Simulation summary

crystal, space group, case, experiment, theory, remark, result
AlSn2NbO6, "R3, rhombohedral", -, -, r2SCANh, -, mean atomic volume 16.1 Å³/atom
MgTaNbO6, "P-421m, tetragonal", -, -, r²SCAN, -, ρ_calc 6.38 g/cm^3; E_hull (compound itself excluded from the hull) 22 meV/atom; E_coh 6.73 eV atom⁻¹
ZrTaN2, "R-3m, rhombohedral", -, -, r²SCAN, -, mean atomic volume 11.3 Å³/atom
Ti4As3, "I-43d, cubic", -, -, r²SCAN, -, mean atomic volume 16.1 Å³/atom
SrCaY2Sc4Si4S4, "P21/m, monoclinic", -, -, r²SCAN, -, E_f -1.60 eV atom⁻¹
TiSiTe4, "Cmc21, orthorhombic", -, -, HSE, -, computed minimum direct energy gap 0.97 eV; computed Eg^SOC 0.78 eV
V5Re4S, "Cmcm, orthorhombic", -, -, GGA-PBEsol, -, average surface energy of the equilibrium crystal shape 2.45 J/m^2; dominant facet family's share of the equilibrium crystal shape (ECS) area 44 %; flatness of the equilibrium crystal habit 1.84; elongation of the equilibrium crystal shape 1.05; particle sphericity from the Wulff construction 0.85; formation energy of a 5 nm nanoparticle -0.158 eV atom⁻¹
Ba2MoO5, "Pnma, orthorhombic", -, -, r²SCAN, -, elastic shear modulus 44 GPa; E-modulus 112 GPa
Y2Mg2Si2Te(01-15) slab, "R-3m, rhombohedral", -, -, r²SCAN, "on (01−15), with the saddle 0.07 eV below the gas", r²SCAN barrier height Eb for dissociative chemisorption of gaseous NH3 0.00 eV
Yb6Cu22Zn, "Fm-3m, cubic", -, -, r²SCAN, -, ρ_calc 9.53 g/cm^3; E_coh 3.59 eV atom⁻¹; electronic DOS g(EF) 0.552 per eV per atom
Ag5Al(21-30) slab, "P-62m, hexagonal", -, -, r²SCAN, -, γ_surf 1.04 J/m^2
LiCuCdSiSe4, "P21/c, monoclinic", -, -, r2SCAN+rVV10, -, mean atomic volume 23.8 Å³/atom
CsSrRu2Rh2As4, P-4m2, (001) surface, -, r²SCAN, -, γ_surf 0.33 J/m^2
Na6HgTe3, I4/mmm, (101) surface, -, r2SCAN+rVV10, -, γ_surf 0.33 J/m^2
cristobalite-like GeSe2, "I-42d, tetragonal", -, GeSe2 (amorphous): density = 4.22 g/cm³; GeSe2 (phase not stated): cohesive energy = 3.14 eV per atom (heats of formation), r2SCAN+rVV10, -, ρ_calc 4.73 g/cm^3; E_hull (compound itself excluded from the hull) -34 meV/atom; E_coh 3.46 eV atom⁻¹
LiCu6O8, P-1, -, -, r²SCAN, -, ρ_calc 5.47 g/cm^3; E_hull (compound itself excluded from the hull) 51 meV/atom; E_coh 3.99 eV atom⁻¹; electronic DOS g(EF) 0.18 per eV per atom
Ti6Ru6OsAl, "R-3, rhombohedral", -, -, r²SCAN, -, net magnetization 0.00 Bohr magnetons per atom
Bi5AlTiSi5O21, "P1, triclinic", -, -, B3LYP, -, E_f -2.38 eV atom⁻¹
Be2SnSiAs4(120) slab, "Pc, monoclinic", -, -, r²SCAN, -, γ_surf 0.76 J/m^2
Ti9Zn6Sn2N6, "P-1, triclinic", -, -, r²SCAN, -, net magnetization 0.00 Bohr magnetons per atom
ZnTaAsO6, P312, -, -, r²SCAN, -, bulk modulus B 153 GPa
potassium jarosite (KFe3(SO4)2(OH)6), -, -, -, r2SCAN+U, -, elastic shear modulus 40 GPa; E-modulus 95 GPa
K6Sc3Sb7Se18, "P-31m, trigonal", non-spin-polarized, -, r2SCAN+rVV10, -, E_f -1.01 eV atom⁻¹
BaMg3Ga2Ge2O10Cl2, "P-1, triclinic", -, -, HSE, -, "minimum direct CB1–CB2 splitting near the CBM (HSE06, up to 5 eV) 2.13 eV"